{"compound": "Zn2SnO4 (P4122) with 12.5% of the Zn sites occupied by Zr (3.1×10²¹ cm⁻³)", "system": "q = 0 dopants repeated periodically, site bonded to 4 O, r2SCAN lattice constants of the undoped host, site point group 1", "method": "r2SCAN meta-GGA", "remark": "not checked against measurements; the host is distorted throughout the cell; another form is close in energy, and other methods may prefer it", "lattice strain along c if the cell were freed [%]": 2.311, "lattice strain perpendicular to c if the cell were freed [%]": 0.643, "linear lattice strain per dopant density [Å³]": 3.88, "calculated change in the band gap from the dopants' lattice strain alone [eV]": -0.184}